DFT results

| Formula | Space group | Functional | Result |
|---|---|---|---|
| Pd2Au3In2 | C2/m | r2SCAN | principal component of the electric field gradient at the palladium site 3.45 ×10²¹ V/m²; Pd-site field-gradient asymmetry parameter 0.19; magnitude of the Pd quadrupole coupling constant 55.0 MHz; highest nuclear quadrupole resonance frequency of palladium 16.4 MHz; principal component of the electric field gradient at the indium site 4.51 ×10²¹ V/m²; In-site field-gradient asymmetry parameter 0.91 |
| NbRu2Pd | P4/mmm | r2SCAN | principal component of the electric field gradient at the niobium site -0.96 ×10²¹ V/m²; Nb-site field-gradient asymmetry parameter 0.00; magnitude of the Nb quadrupole coupling constant 7.45 MHz; highest nuclear quadrupole resonance frequency of niobium 1.24 MHz; principal component of the electric field gradient at the ruthenium site -1.59 ×10²¹ V/m²; Ru-site field-gradient asymmetry parameter 0.32 |
| vanadium diarsenide (VAs2) | C2/m | r2SCAN | principal component of the electric field gradient at the vanadium site -3.04 ×10²¹ V/m²; V-site field-gradient asymmetry parameter 0.61; magnitude of the V quadrupole coupling constant 3.82 MHz; highest nuclear quadrupole resonance frequency of vanadium 0.787 MHz |
| NaTlP2O6 | C2/c | r2SCAN | principal component of the electric field gradient at the sodium site -2.62 ×10²¹ V/m²; Na-site field-gradient asymmetry parameter 0.23; magnitude of the Na quadrupole coupling constant 6.58 MHz; highest nuclear quadrupole resonance frequency of sodium 3.32 MHz; principal component of the electric field gradient at the thallium site 3.24 ×10²¹ V/m²; Tl-site field-gradient asymmetry parameter 0.53 |
| Mg2TeSe | R3m | r2SCAN+rVV10 | principal component of the electric field gradient at the tellurium site 6.52 ×10²¹ V/m²; Te-site field-gradient asymmetry parameter 0.00; principal component of the electric field gradient at the selenium site -3.58 ×10²¹ V/m²; Se-site field-gradient asymmetry parameter 0.00 |
| ZrMoC2 | R-3m | r2SCAN | principal component of the electric field gradient at the zirconium site 2.80 ×10²¹ V/m²; Zr-site field-gradient asymmetry parameter 0.00; magnitude of the Zr quadrupole coupling constant 11.9 MHz; highest nuclear quadrupole resonance frequency of zirconium 3.57 MHz; principal component of the electric field gradient at the molybdenum site -7.59 ×10²¹ V/m²; Mo-site field-gradient asymmetry parameter 0.00 |
| LuRuGe | Pnma | r2SCAN | principal component of the electric field gradient at the lutetium site -7.56 ×10²¹ V/m²; Lu-site field-gradient asymmetry parameter 0.59; magnitude of the Lu quadrupole coupling constant 638 MHz; highest nuclear quadrupole resonance frequency of lutetium 132 MHz; principal component of the electric field gradient at the ruthenium site 4.14 ×10²¹ V/m²; Ru-site field-gradient asymmetry parameter 0.52 |
| PbLuF5 | C2/c | r2SCAN | principal component of the electric field gradient at the lead site 7.37 ×10²¹ V/m²; Pb-site field-gradient asymmetry parameter 0.43; principal component of the electric field gradient at the lutetium site 10.1 ×10²¹ V/m²; Lu-site field-gradient asymmetry parameter 0.54; magnitude of the Lu quadrupole coupling constant 856 MHz; highest nuclear quadrupole resonance frequency of lutetium 178 MHz |